DFT results

At the GGA-PBEsol level, a neutral Mg vacancy in CaMgPO4F (C2/c) (48-atom cell) shows a total magnetic moment per cell of 2 μ_B and a maximum spin magnetic moment on a single atom of 0.191 μ_B.
According to MACE-MPA-0 (machine-learned potential), a neutral vacancy on the Cu sublattice (11-fold site) in trigonal Cu3In2 (#164) (45-atom cell, Cu-rich growth conditions) has a formation enthalpy of 0.23 eV.
At the r²SCAN level, an Au-for-Cu substitution in tetragonal Mg4CuO5 (#139) (1/5 substitution) shows an energy of substitution of 3.05 eV.
According to HSE, tetragonal Li4Ba4BiSb3 (#107) has a computed E_g of 0.73 eV.
At the r2SCAN+rVV10 level, a Cd-for-Al substitution in monoclinic AlTiNbO6 (#9) (1/4 substitution) shows an energy of substitution of 6.03 eV.
At the PET-OMat-S (machine-learned potential) level, a neutral vacancy on the Ge sublattice in orthorhombic Ti5GeSi2 (#40) (32-atom cell, chemical potentials of the pure elements) shows a formation enthalpy of 3.57 eV.
At the HSE level, PuMn2Si2 (I4/mmm) shows a total magnetic moment per atom of 2.37 μB per atom.
At the GGA-PBEsol level, a Si-for-Ga substitution (5-fold site) in tetragonal TbGa6 (#125) (1/24 substitution) shows a DOS near E_F (about ±0.4 eV) of 1.048 states/eV per atom, a degree of spin polarisation around E_F of -81.37 %, a total magnetic moment per cell of 23.12 μ_B and a maximum spin magnetic moment on a single atom of 5.816 μ_B.